Simulation summary

Crystal & Space group & System & observed & Method & Result \\
\hline
Sc$_2$Te$_2$Se & Cmc2$_1$ & - & - & r2SCAN+rVV10 & ρ 5.05 g/cm^3; cohesive energy (E$_{coh}$) 4.82 eV atom⁻¹ \\
dialuminum tritelluride & C2/m & non-spin-polarized & Al2Te3 (phase not stated): density 4.54 g/cm³, cohesive energy 3.36 eV per atom (heats of formation) & r2SCAN+rVV10 & ρ 4.36 g/cm^3; cohesive energy (E$_{coh}$) 3.50 eV atom⁻¹ \\
Sn$_2$Ru$_3$Mn$_3$ & P$\bar{6}$m2 & - & - & r²SCAN & ρ 9.41 g/cm^3; energy relative to competing phases 170 meV per atom; cohesive energy (E$_{coh}$) 4.43 eV atom⁻¹; total DOS at the Fermi energy 0.79 per eV per atom \\
Ta$_2$ON$_2$ & Pnma & - & - & r²SCAN & ρ 13.48 g/cm^3; energy relative to competing phases 66 meV per atom; cohesive energy (E$_{coh}$) 7.45 eV atom⁻¹ \\
GaCuP & P3 & - & - & r2SCAN+rVV10 & ρ 5.32 g/cm^3; energy relative to competing phases 82 meV per atom; cohesive energy (E$_{coh}$) 3.83 eV atom⁻¹; total DOS at the Fermi energy 0.18 per eV per atom \\
Zn$_2$Ir$_2$Mn$_4$C & P4/mmm & - & - & r²SCAN & ρ 10.64 g/cm^3; energy relative to competing phases 101 meV per atom; cohesive energy (E$_{coh}$) 4.38 eV atom⁻¹; total DOS at the Fermi energy 0.50 per eV per atom \\
Sb$_2$B$_4$O$_{12}$C$_2$ & P2$_1$/c & - & - & r2SCAN+rVV10 & ρ 3.49 g/cm^3; energy relative to competing phases 92 meV per atom; cohesive energy (E$_{coh}$) 5.91 eV atom⁻¹ \\
Sc$_4$As$_2$S$_3$ & C2 & - & - & r2SCAN+rVV10 & ρ 3.78 g/cm^3; energy relative to competing phases 16 meV per atom; cohesive energy (E$_{coh}$) 5.51 eV atom⁻¹; total DOS at the Fermi energy 0.06 per eV per atom \\
Co$_9$Tc$_2$W & P$\bar{3}$m1 & non-spin-polarized & - & r²SCAN & ρ 11.36 g/cm^3; cohesive energy (E$_{coh}$) 4.96 eV atom⁻¹; total DOS at the Fermi energy 1.489 per eV per atom \\
GaAuPd$_2$O$_5$ & P$\bar{3}$m1 & - & - & r²SCAN & ρ 8.55 g/cm^3; energy relative to competing phases 98 meV per atom; cohesive energy (E$_{coh}$) 3.98 eV atom⁻¹; total DOS at the Fermi energy 0.19 per eV per atom \\
Fe$_4$BaO$_7$ & Pmmn & - & - & r²SCAN & ρ 4.98 g/cm^3; energy relative to competing phases 43 meV per atom; cohesive energy (E$_{coh}$) 5.32 eV atom⁻¹ \\
AuMoVNb & P4/nmm & - & - & PBEsol & ρ 11.50 g/cm^3; energy relative to competing phases 111 meV per atom; total DOS at the Fermi energy 1.05 per eV per atom \\
SiB$_2$O$_5$ & P3$_1$21 & non-spin-polarized & - & r2SCAN+rVV10 & ρ 2.49 g/cm^3; cohesive energy (E$_{coh}$) 6.68 eV atom⁻¹ \\
NiYBaO$_4$ & P2$_1$2$_1$2$_1$ & - & - & r2SCAN+U & ρ 6.18 g/cm^3; energy relative to competing phases 94 meV per atom \\
NbAgS$_2$ & P6$_3$/mmc & non-spin-polarized & - & r2SCAN+rVV10 & ρ 5.83 g/cm^3; cohesive energy (E$_{coh}$) 4.97 eV atom⁻¹; total DOS at the Fermi energy 0.097 per eV per atom \\
ZrSbAs & P4/mmm & - & - & r2SCAN+rVV10 & ρ 6.71 g/cm^3; energy relative to competing phases 304 meV per atom; cohesive energy (E$_{coh}$) 4.54 eV atom⁻¹; total DOS at the Fermi energy 0.35 per eV per atom \\